{"formula": "α-cristobalite SiO2(101) with 4.9 single silanols per nm²", "case": "F atom (bonded to Si of the surface) of reacted GeF4 (split into F3GeHO (with OH from the slab, with no bond to the surface) and F (on Si)), coverage 0.61 per nm²", "xc": "r2SCAN ΔSCF on r2SCAN+rVV10 geometries", "remark": "not checked against measurements; other products may be lower", "F 1s BE shift (reference: F attached to Ge in GeF4 vapor) [eV]": -1.28, "initial-state F 1s chemical shift referenced to Ge-bonded F in the free GeF4 molecule [eV]": -0.54, "F 1s BE shift due to final-state effects, referenced to F bound to Ge in GeF4 vapor [eV]": -0.74}
{"formula": "bare α-Al2O3 (0001) substrate", "case": "F atom (bonded to Mo; F-Mo 1.83 Å; one of 3 alike) of intact adsorbed MoF6, adsorption density 0.73 nm⁻²", "xc": "PBEsol ΔSCF on r2SCAN+rVV10 geometries", "remark": "not checked against measurements; partly dissociated, with a bond stretched by over 18%; at best metastable, as a reacted form is lower; a bond of the surface opens; less sure, as electrons probably drifted into a level that the hole pulls down", "F 1s BE shift (reference: F attached to Mo in MoF6 vapor) [eV]": -2.64}
{"formula": "monoclinic HfO2(-111) fluorinated to 18.3 F atoms/nm²", "case": "F atom (bonded to 2 Hf of the surface) of reacted F2 (split into 2 × F (on Hf)), adsorption density 0.76 nm⁻²", "xc": "PBEsol ΔSCF on r2SCAN+rVV10 geometries", "remark": "not checked against measurements; the surface is metastable, as it has a lower form; other products may be lower", "F 1s core-electron binding energy shift (ΔCEBE) relative to F bound to F in an isolated F2 molecule [eV]": -4.32}
{"formula": "bare Si(100), with buckled dimers (p(2×2))", "case": "F atom (bonded to Ta; F-Ta 1.83 Å) of intact adsorbed TaF5, coverage 0.85 per nm²", "xc": "PBEsol ΔSCF on r2SCAN+rVV10 geometries", "remark": "not checked against measurements; partly dissociated, with a bond stretched by over 18%; less sure, as electrons probably drifted into a level that the hole pulls down", "F 1s BE relative to that of F bound to Ta in TaF5 vapor (1.88 Å from the adjacent heavy atom) [eV]": -1.13}